Simulation summary

ordered Al₀.₅Ga₀.₅P₀.₂₅Sb₀.₇₅ [Amm2] / LDA (remark: doubtful: the gap is so narrow that the bands may be inverted) / conduction-band effective mass: 0.14 m_0
ordered In₀.₄Al₀.₆As [Imm2] / LDA / conduction-band effective mass: 0.06 m_0
ordered Hf₀.₆Zr₀.₄S₁.₈Se₀.₂ [Cm] / r2SCAN+D3(BJ)-ATM (remark: doubtful) / conduction-band effective mass: 0.68 m_0
ordered Cs₀.₅Na₀.₅F [R3̄m] / GGA-PBEsol / conduction-band effective mass: 0.43 m_0